PBE0-D3(BJ)/SMD//B3LYP-D4 run on the aqueous cleavage of the Ga-O bond of [Ga(OH)3-OSi(OH)3]⁻ (a cluster model of a silicate of Ga) by HF with H3O⁺, 3 further explicit waters, etchant at 1 mol/L, its parts already together, a path on which the metal first binds the new group (remark: this method missed its lab check; the change with temperature is unreliable; the metal has fewer neighbors than in many solids, so may react far more easily than its film; the metal may hold too few waters; ωB97M-V's barriers on metals are below measured ones; forms with a further bridge, which can be much lower, were left out) finished: log10 of the per-bond transition state theory rate in s⁻¹ at 80 °C with 1 M preformed etchant complex = 8.3